Computed values

rev-vdW-DF2 gives AlSe in Fm-3m an E_form of -0.50 eV/atom.

DFT-PBEsol gives the rubidium palladium phosphide Rb2PdP2 in Cmcm, No. 63 (remark: doubtful) a mean electronic dielectric constant ε_∞ of 7.224 and an isotropically averaged refractive index n(λ → ∞) of 2.688.

PBEsol on HSE06 bands + SOC gives GaBP2 in P-4m2, No. 115 (pressure: 8 GPa) a c-axis electron mobility μ_n (300 K) of 2636 cm² V⁻¹ s⁻¹ and an in-plane (ab) hole mobility at 300 K of 929.5 cm² V⁻¹ s⁻¹.

SG4 predicts that intermetallic NbPt2 in Fd-3m, No. 227 (at the lattice parameters of NbCo2) has a N(E) within ~0.2 eV of E_F of 0.728 states/eV per atom.